Relaxed structures from a DFT study of interstitial Zn at the Sb core of the 90° Shockley partial in GaSb (F-43m)

They can include metastable forms and reference structures, such as a clean host or a free molecule. Learned potentials proposed many of the starting structures, and made any amorphous part.

The defect in the dipole's cell (Ga288Sb288Zn, charge -3, net moment 1 μB), relaxed in r2SCAN:
577
Lattice="21.2393 -21.3152 0.0118 23.7565 21.3152 -0.032 0 0 17.3492" pbc="T T T"
Sb 22.115 -18.216 0.036
Ga 24.587 -17.315 0.026
Sb 16.968 -14.661 0.016
Sb 24.481 -14.66 0.014
Ga 19.475 -13.767 0.021
Ga 26.945 -13.724 0.003
Sb 11.877 -11.14 0.017
Sb 19.442 -11.103 0.013
Ga 21.951 -10.216 0.007
Sb 21.986 -7.557 0.007
Ga 16.979 -6.666 0.002
Ga 24.495 -6.659 -0.001
Ga 31.888 -6.749 -0.006
Ga 9.309 -6.633 0.017
Sb 9.221 -3.966 0.024
Sb 17.101 -4.003 -0.004
Sb 24.615 -4.004 0.002
Ga 4.17 -3.105 0.028
Ga 19.653 -3.125 0.001
Sb 19.996 -0.477 -0.001
Sb 41.503 -0.467 -0.02
Ga 22.512 0.438 -0.011
Ga 39.023 0.441 -0.003
Sb 38.343 3.04 0.007
Sb 22.837 3.087 -0.009
Sb 15.506 3.23 -0.004
Ga 17.984 4.048 -0.007
Ga 40.839 3.99 0.007
Sb 18.06 6.68 -0.015
Sb 25.491 6.654 -0.013
Ga 20.548 7.547 -0.011
Ga 28.012 7.544 -0.018
Ga 35.616 7.466 -0.012
Sb 20.583 10.189 -0.011
Sb 28.058 10.208 -0.013
Ga 23.066 11.098 -0.012
Ga 30.576 11.096 -0.017
Sb 23.041 13.751 -0.008
Sb 30.558 13.765 -0.015
Ga 25.529 14.651 -0.008
Sb 25.436 17.306 -0.004
Ga 20.457 18.178 -0.016
Sb 3.826 -0.447 0.127
Ga 1.299 0.45 0.084
Ga 8.607 0.43 0.084
Ga 14.933 0.671 0.345
Ga 12.65 0.665 1.346
Zn 35.702 -0.536 1.739
Sb 13.229 -3.878 2.005
Sb 11.867 3.157 2.023
Sb 30.636 -11.071 2.137
Ga 13.174 -6.57 2.096
Ga 15.855 -3.061 2.144
Ga 26.219 0.453 2.142
Sb 26.6 3.099 2.146
Ga 29.168 3.97 2.122
Ga 7.03 4.063 2.128
Ga 14.277 4.15 2.127
Sb 29.272 6.643 2.141
Ga 31.819 7.503 2.126
Ga 9.418 7.615 2.095
Sb 16.858 10.188 2.147
Sb 31.858 10.196 2.14
Sb 18.367 -18.222 2.214
Ga 20.855 -17.314 2.206
Sb 20.74 -14.659 2.19
Sb 28.193 -14.611 2.155
Ga 15.638 -13.841 2.188
Ga 23.233 -13.765 2.181
Sb 15.642 -11.143 2.175
Sb 23.198 -11.109 2.175
Ga 10.621 -10.192 2.185
Ga 18.164 -10.233 2.184
Ga 25.688 -10.201 2.172
Ga 33.135 -10.236 2.155
Sb 18.207 -7.557 2.189
Sb 25.719 -7.551 2.169
Sb 33.13 -7.607 2.157
Sb 10.637 -7.489 2.178
Ga 35.617 -6.752 2.15
Ga 20.736 -6.674 2.178
Ga 28.215 -6.659 2.156
Sb 35.622 -4.12 2.157
Sb 5.471 -3.972 2.204
Sb 20.862 -4.011 2.186
Sb 28.315 -4.008 2.157
Ga 38.122 -3.302 2.172
Ga 30.827 -3.157 2.158
Ga 23.392 -3.108 2.17
Ga 7.976 -3.026 2.238
Sb 38.153 -0.665 2.202
Sb 23.681 -0.455 2.179
Sb 30.987 -0.492 2.151
Sb 16.399 -0.444 2.241
Ga 18.889 0.43 2.197
Ga 42.564 0.448 2.206
Sb 34.234 3 2.178
Sb 4.598 3.101 2.183
Sb 19.137 3.086 2.162
Ga 36.917 3.769 2.182
Ga 21.633 3.985 2.164
Sb 36.872 6.502 2.161
Sb 21.758 6.641 2.159
Sb 14.345 6.761 2.153
Ga 24.257 7.549 2.157
Ga 16.844 7.558 2.153
Sb 24.306 10.209 2.159
Ga 19.341 11.067 2.154
Ga 26.81 11.11 2.157
Sb 19.314 13.706 2.155
Sb 26.795 13.773 2.163
Ga 21.78 14.628 2.159
Ga 29.302 14.678 2.162
Sb 21.684 17.279 2.164
Ga 24.148 18.186 2.163
Sb 23.827 20.846 2.193
Ga 5.113 0.46 2.28
Sb 7.7 -0.359 2.429
Ga 33.45 0.428 2.368
Sb 12.663 -0.388 3.871
Ga 12.082 -2.986 4.226
Ga 10.667 4.115 4.223
Sb 10.654 6.743 4.244
Sb 24.484 -14.652 4.349
Ga 26.962 -13.746 4.337
Sb 11.875 -11.145 4.349
Sb 19.435 -11.126 4.347
Sb 26.926 -11.095 4.333
Ga 14.383 -10.194 4.332
Ga 21.944 -10.23 4.343
Ga 29.41 -10.196 4.313
Sb 21.986 -7.57 4.34
Sb 29.431 -7.555 4.322
Sb 14.407 -7.495 4.304
Ga 24.49 -6.661 4.335
Ga 31.926 -6.697 4.325
Sb 31.994 -4.059 4.331
Sb 24.615 -4.006 4.334
Ga 27.124 -3.101 4.328
Sb 27.376 -0.447 4.333
Ga 29.884 0.459 4.343
Sb 15.424 3.097 4.271
Sb 22.847 3.089 4.332
Sb 30.37 3.092 4.322
Sb 8.204 3.227 4.33
Ga 32.966 3.946 4.342
Ga 17.914 3.97 4.323
Ga 25.373 3.999 4.319
Ga 40.792 3.951 4.347
Sb 18.033 6.622 4.317
Sb 33.048 6.622 4.323
Sb 25.504 6.663 4.321
Ga 20.522 7.521 4.326
Ga 35.607 7.46 4.328
Ga 13.128 7.607 4.323
Ga 28.029 7.558 4.312
Sb 13.123 10.228 4.321
Sb 20.563 10.173 4.326
Sb 28.084 10.23 4.318
Ga 15.622 11.053 4.312
Ga 23.05 11.083 4.327
Ga 30.608 11.136 4.31
Sb 15.606 13.676 4.307
Sb 23.022 13.738 4.331
Sb 30.625 13.825 4.318
Ga 18.086 14.546 4.342
Ga 25.509 14.636 4.33
Sb 25.406 17.292 4.337
Ga 20.451 18.172 4.345
Sb 22.124 -18.213 4.374
Ga 24.599 -17.305 4.364
Sb 16.947 -14.699 4.359
Ga 19.456 -13.79 4.357
Ga 16.951 -6.631 4.355
Ga 9.394 -6.517 4.355
Sb 39.274 -4.145 4.379
Sb 17.04 -3.956 4.365
Sb 9.422 -3.804 4.363
Ga 34.473 -3.186 4.355
Ga 4.13 -3.119 4.361
Ga 19.613 -3.105 4.35
Sb 34.944 -0.591 4.441
Sb 3.773 -0.46 4.375
Sb 19.95 -0.455 4.43
Sb 41.421 -0.482 4.399
Ga 1.257 0.448 4.382
Ga 15.145 0.422 4.389
Ga 22.489 0.439 4.373
Sb 38.291 2.976 4.363
Ga 38.886 0.356 4.522
Ga 8.807 0.664 4.699
Ga 11.084 0.656 5.699
Sb 11.817 3.148 6.37
Ga 9.424 7.585 6.433
Ga 20.843 -17.325 6.541
Sb 20.733 -14.666 6.528
Sb 28.186 -14.609 6.52
Ga 15.624 -13.843 6.518
Ga 23.229 -13.769 6.52
Sb 15.638 -11.148 6.497
Sb 23.196 -11.111 6.512
Sb 30.631 -11.094 6.475
Ga 10.62 -10.196 6.516
Ga 18.162 -10.246 6.512
Ga 25.687 -10.2 6.498
Ga 33.116 -10.234 6.495
Sb 18.214 -7.574 6.505
Sb 33.115 -7.613 6.495
Sb 10.636 -7.495 6.52
Sb 25.722 -7.547 6.502
Ga 35.612 -6.817 6.497
Ga 20.74 -6.684 6.507
Ga 13.168 -6.574 6.492
Ga 28.22 -6.649 6.491
Sb 35.61 -4.214 6.501
Sb 5.445 -4.01 6.515
Sb 20.869 -4.024 6.503
Sb 28.322 -3.999 6.496
Sb 13.217 -3.88 6.481
Ga 38.035 -3.234 6.525
Ga 7.937 -3.058 6.511
Ga 23.398 -3.117 6.504
Ga 30.825 -3.121 6.495
Sb 23.713 -0.466 6.518
Sb 31.087 -0.471 6.484
Ga 33.619 0.344 6.53
Ga 26.217 0.465 6.51
Sb 34.209 2.983 6.496
Sb 4.595 3.11 6.521
Sb 19.109 3.078 6.501
Sb 26.585 3.111 6.499
Ga 36.868 3.773 6.515
Ga 14.301 4.011 6.458
Ga 21.622 3.973 6.496
Ga 29.136 4.003 6.495
Ga 7.037 4.071 6.524
Sb 36.861 6.503 6.499
Sb 21.751 6.633 6.495
Sb 14.326 6.66 6.474
Sb 29.259 6.668 6.492
Ga 16.818 7.519 6.48
Ga 24.255 7.536 6.492
Ga 31.797 7.548 6.49
Sb 16.849 10.155 6.476
Sb 24.302 10.196 6.493
Sb 31.848 10.226 6.489
Ga 19.334 11.046 6.501
Ga 26.807 11.09 6.49
Sb 19.313 13.687 6.515
Sb 26.784 13.751 6.493
Ga 21.777 14.625 6.505
Ga 29.288 14.646 6.485
Sb 21.688 17.278 6.518
Ga 24.153 18.192 6.516
Sb 18.352 -18.239 6.551
Ga 15.805 -3.02 6.557
Sb 37.542 -0.651 6.555
Sb 7.355 -0.44 6.616
Ga 4.878 0.449 6.573
Ga 18.648 0.438 6.588
Ga 42.557 0.427 6.587
Sb 23.86 20.856 6.556
Sb 16.049 -0.357 6.742
Sb 11.084 -0.418 8.2
Ga 29.409 -10.194 8.642
Sb 14.44 -7.544 8.638
Ga 34.46 -3.189 8.641
Ga 11.719 -3.014 8.551
Sb 34.917 -0.599 8.605
Ga 10.681 4.095 8.557
Sb 10.643 6.723 8.601
Ga 13.125 7.575 8.637
Sb 13.12 10.202 8.641
Ga 15.625 11.013 8.649
Sb 15.612 13.631 8.643
Sb 22.124 -18.219 8.708
Ga 24.594 -17.311 8.698
Sb 16.934 -14.698 8.69
Sb 24.487 -14.655 8.687
Ga 19.447 -13.788 8.692
Ga 26.951 -13.714 8.676
Sb 11.873 -11.139 8.689
Sb 19.429 -11.12 8.686
Sb 26.92 -11.074 8.67
Ga 14.391 -10.227 8.667
Ga 21.941 -10.224 8.68
Sb 21.982 -7.564 8.681
Sb 29.43 -7.555 8.655
Ga 16.975 -6.668 8.675
Ga 24.492 -6.661 8.674
Ga 31.922 -6.694 8.661
Ga 9.311 -6.634 8.69
Sb 31.987 -4.059 8.659
Sb 39.236 -4.109 8.703
Sb 9.224 -3.967 8.696
Sb 17.098 -4.004 8.669
Sb 24.613 -4.004 8.677
Ga 4.171 -3.111 8.704
Ga 19.648 -3.125 8.676
Ga 27.126 -3.094 8.668
Sb 19.989 -0.476 8.676
Sb 41.281 -0.496 8.725
Sb 27.401 -0.441 8.677
Ga 38.678 0.303 8.75
Ga 22.503 0.44 8.671
Ga 29.926 0.456 8.659
Sb 38.263 2.968 8.686
Sb 8.267 3.108 8.661
Sb 22.836 3.088 8.67
Sb 30.375 3.096 8.663
Sb 15.508 3.23 8.67
Ga 40.771 3.945 8.674
Ga 25.361 3.996 8.674
Ga 32.969 3.952 8.652
Ga 17.985 4.051 8.667
Sb 33.048 6.628 8.659
Sb 18.06 6.683 8.66
Sb 25.491 6.655 8.667
Ga 20.549 7.548 8.666
Ga 28.013 7.544 8.67
Ga 35.603 7.468 8.663
Sb 20.581 10.19 8.671
Sb 28.059 10.208 8.666
Ga 23.067 11.095 8.665
Ga 30.577 11.094 8.669
Sb 23.039 13.747 8.67
Sb 30.56 13.763 8.663
Ga 18.065 14.572 8.677
Ga 25.529 14.644 8.668
Sb 25.438 17.299 8.674
Ga 20.425 18.175 8.682
Sb 3.829 -0.452 8.803
Ga 1.303 0.445 8.763
Ga 8.617 0.428 8.753
Ga 14.935 0.671 9.02
Ga 12.652 0.664 10.02
Sb 13.229 -3.876 10.678
Ga 33.594 0.377 10.652
Sb 11.867 3.155 10.698
Sb 28.19 -14.614 10.827
Ga 23.232 -13.764 10.85
Sb 15.641 -11.138 10.846
Sb 23.2 -11.107 10.845
Sb 30.627 -11.082 10.809
Ga 33.122 -10.253 10.823
Ga 25.69 -10.197 10.843
Sb 33.114 -7.629 10.825
Sb 25.726 -7.547 10.841
Ga 35.613 -6.846 10.817
Ga 28.224 -6.65 10.827
Ga 13.174 -6.568 10.768
Sb 35.596 -4.244 10.788
Sb 28.329 -3.999 10.831
Ga 15.854 -3.061 10.818
Ga 23.388 -3.107 10.846
Ga 30.834 -3.115 10.823
Sb 31.081 -0.464 10.829
Ga 42.532 0.436 10.841
Sb 34.233 2.991 10.799
Sb 19.134 3.089 10.839
Sb 26.596 3.102 10.843
Ga 36.889 3.793 10.841
Ga 21.633 3.983 10.844
Ga 7.032 4.061 10.799
Ga 14.278 4.148 10.802
Sb 36.868 6.518 10.835
Sb 21.759 6.637 10.835
Sb 29.269 6.652 10.84
Sb 14.346 6.758 10.829
Ga 24.258 7.547 10.837
Ga 9.415 7.606 10.766
Ga 16.845 7.554 10.833
Sb 16.858 10.182 10.832
Sb 24.308 10.206 10.835
Sb 31.856 10.204 10.838
Ga 19.338 11.069 10.837
Ga 26.812 11.108 10.836
Sb 19.307 13.709 10.846
Sb 26.801 13.769 10.838
Ga 21.776 14.624 10.836
Ga 29.307 14.675 10.839
Sb 21.68 17.274 10.841
Ga 24.144 18.185 10.836
Sb 18.365 -18.228 10.863
Ga 20.852 -17.314 10.865
Sb 20.739 -14.659 10.856
Ga 15.632 -13.832 10.859
Ga 10.621 -10.188 10.86
Ga 18.163 -10.231 10.856
Sb 18.206 -7.556 10.861
Sb 10.638 -7.486 10.852
Ga 20.735 -6.674 10.851
Sb 5.479 -3.975 10.876
Sb 20.859 -4.011 10.859
Ga 38.01 -3.253 10.885
Ga 7.983 -3.027 10.911
Sb 23.666 -0.454 10.863
Sb 16.398 -0.443 10.917
Ga 18.887 0.433 10.875
Ga 5.134 0.46 10.943
Ga 26.199 0.457 10.851
Sb 4.602 3.098 10.853
Ga 29.163 3.981 10.856
Ga 31.815 7.515 10.852
Sb 23.807 20.843 10.85
Sb 37.535 -0.654 11.038
Sb 7.715 -0.36 11.099
Sb 12.661 -0.387 12.548
Sb 34.903 -0.677 12.669
Ga 34.461 -3.273 12.944
Ga 12.083 -2.986 12.902
Sb 15.422 3.096 12.948
Ga 10.667 4.115 12.898
Sb 10.653 6.744 12.918
Sb 22.126 -18.209 13.033
Ga 24.601 -17.303 13.031
Sb 16.964 -14.677 13.022
Sb 24.485 -14.65 13.019
Ga 19.47 -13.778 13.024
Ga 26.963 -13.746 13.009
Sb 11.877 -11.134 13.024
Sb 19.443 -11.115 13.018
Sb 26.926 -11.096 13.006
Ga 14.387 -10.185 13.004
Ga 21.95 -10.224 13.014
Ga 29.41 -10.199 12.985
Sb 21.99 -7.566 13.012
Sb 29.43 -7.558 12.994
Sb 14.408 -7.487 12.978
Ga 24.494 -6.658 13.006
Ga 31.925 -6.695 12.988
Ga 16.953 -6.627 13.029
Ga 9.396 -6.517 13.033
Sb 31.957 -4.059 13.007
Sb 17.04 -3.953 13.04
Sb 24.618 -4.006 13.004
Sb 9.424 -3.804 13.039
Ga 4.139 -3.117 13.029
Ga 19.613 -3.103 13.025
Ga 27.126 -3.098 13
Sb 3.794 -0.457 13.029
Sb 27.418 -0.453 12.998
Sb 41.41 -0.477 13.032
Ga 1.286 0.456 13.013
Sb 30.415 3.045 13.014
Sb 38.328 3.015 13
Sb 22.845 3.088 13.012
Sb 8.203 3.229 13.004
Ga 33.036 3.859 13.011
Ga 17.911 3.97 13.001
Ga 25.371 3.999 13.01
Ga 40.82 3.974 12.992
Sb 18.031 6.622 12.998
Sb 33.078 6.566 13.018
Sb 25.503 6.664 13.004
Ga 20.522 7.514 13.001
Ga 35.616 7.475 13.001
Ga 13.127 7.61 12.997
Ga 28.026 7.563 13.003
Sb 13.122 10.23 12.992
Sb 20.567 10.163 12.998
Sb 28.085 10.234 13.002
Ga 15.623 11.051 13
Ga 23.051 11.08 13.002
Ga 30.609 11.141 13.001
Sb 15.604 13.675 12.999
Sb 23.028 13.735 13.001
Sb 30.626 13.828 13.001
Ga 18.072 14.581 13.021
Ga 25.515 14.636 13
Sb 25.416 17.291 13
Ga 20.438 18.177 13.011
Sb 39.241 -4.098 13.052
Sb 19.946 -0.454 13.108
Ga 15.143 0.421 13.066
Ga 22.484 0.439 13.058
Ga 29.961 0.391 13.061
Ga 38.886 0.372 13.057
Ga 8.808 0.666 13.374
Ga 11.083 0.657 14.379
Sb 11.815 3.15 15.047
Sb 30.635 -11.088 15.148
Sb 31.356 -0.525 15.092
Ga 35.266 0.397 15.091
Sb 34.5 2.997 15.134
Ga 14.299 4.014 15.135
Ga 9.425 7.591 15.106
Sb 18.368 -18.219 15.203
Ga 20.857 -17.314 15.206
Sb 20.742 -14.657 15.198
Sb 28.186 -14.606 15.194
Ga 15.689 -13.776 15.187
Ga 23.235 -13.767 15.192
Sb 15.668 -11.1 15.17
Sb 23.196 -11.11 15.186
Ga 10.622 -10.196 15.194
Ga 18.188 -10.217 15.185
Ga 25.685 -10.204 15.172
Ga 33.122 -10.221 15.165
Sb 18.228 -7.553 15.179
Sb 25.715 -7.555 15.174
Sb 33.116 -7.597 15.167
Sb 10.637 -7.495 15.199
Ga 35.608 -6.766 15.173
Ga 20.752 -6.672 15.18
Ga 28.209 -6.664 15.161
Ga 13.169 -6.574 15.169
Sb 35.58 -4.142 15.167
Sb 5.444 -4.003 15.189
Sb 20.878 -4.015 15.176
Sb 28.309 -4.023 15.164
Sb 13.216 -3.879 15.158
Ga 37.996 -3.17 15.201
Ga 7.937 -3.055 15.186
Ga 23.407 -3.112 15.176
Ga 30.782 -3.085 15.174
Ga 15.806 -3.02 15.233
Sb 23.732 -0.464 15.189
Ga 4.875 0.452 15.243
Ga 26.246 0.453 15.172
Ga 42.65 0.461 15.163
Sb 4.59 3.114 15.194
Sb 19.105 3.075 15.177
Sb 26.608 3.102 15.172
Ga 37.023 3.932 15.167
Ga 21.616 3.971 15.172
Ga 29.171 3.984 15.163
Ga 7.035 4.073 15.198
Sb 21.75 6.63 15.17
Sb 36.94 6.611 15.17
Sb 14.324 6.664 15.15
Sb 29.271 6.654 15.168
Ga 16.815 7.524 15.162
Ga 24.25 7.539 15.168
Ga 31.815 7.518 15.165
Sb 16.847 10.162 15.164
Sb 24.301 10.198 15.169
Sb 31.857 10.205 15.167
Ga 19.336 11.04 15.166
Ga 26.804 11.097 15.167
Sb 19.325 13.68 15.165
Sb 26.784 13.757 15.168
Ga 21.787 14.626 15.171
Ga 29.287 14.655 15.161
Sb 21.703 17.279 15.169
Ga 24.167 18.195 15.173
Sb 23.92 20.864 15.184
Sb 37.781 -0.506 15.265
Sb 7.353 -0.437 15.29
Ga 18.645 0.436 15.266
Sb 16.047 -0.358 15.419
Sb 11.076 -0.417 16.881
Sb 33.938 -0.633 17.136
Ga 11.716 -3.014 17.229
Ga 30.012 0.374 17.181
Ga 10.679 4.1 17.234
Sb 26.909 -11.087 17.346
Ga 14.397 -10.226 17.345
Ga 29.397 -10.217 17.319
Sb 29.4 -7.585 17.331
Sb 14.442 -7.542 17.316
Sb 31.921 -4.133 17.326
Sb 39.274 -4.122 17.314
Ga 34.384 -3.244 17.333
Ga 27.127 -3.097 17.332
Sb 27.447 -0.453 17.331
Sb 30.423 3.034 17.305
Sb 8.264 3.112 17.337
Ga 33.045 3.833 17.283
Ga 25.363 3.993 17.332
Sb 33.083 6.55 17.307
Sb 10.644 6.729 17.277
Ga 13.126 7.585 17.313
Sb 13.121 10.215 17.316
Ga 15.617 11.051 17.327
Sb 15.606 13.682 17.325
Ga 18.084 14.559 17.32
